DFT results

crystal; space group; system; method; remark; result
HfZrO4; P-1, No. 2; barium replacing hafnium, an ordered alloy; HSE; this charge state isn't settled; "distance from the Ba atom to its nearest neighbour, O (charge +2) 2.36 Å; displacement of the Ba atom from the lattice site (charge +2) 0.83 Å; distance from the Ba atom to its nearest neighbour, O (charge +1) 2.37 Å; displacement of the Ba atom from the lattice site (charge +1) 0.58 Å; distance from the Ba atom to its nearest neighbour, O (charge 0) 2.36 Å; displacement of the Ba atom from the lattice site (charge 0) 0.62 Å"
HfSiO4; I41/amd, No. 141; barium replacing hafnium; HSE; this charge state isn't settled; "distance from the Ba atom to its nearest neighbour, O (charge +2) 2.39 Å; displacement of the Ba atom from the lattice site (charge +2) 0.45 Å; distance from the Ba atom to its nearest neighbour, O (charge 0) 2.32 Å; displacement of the Ba atom from the lattice site (charge 0) 0.01 Å; distance from the Ba atom to its nearest neighbour, O (charge -1) 2.33 Å; displacement of the Ba atom from the lattice site (charge -1) 0.02 Å"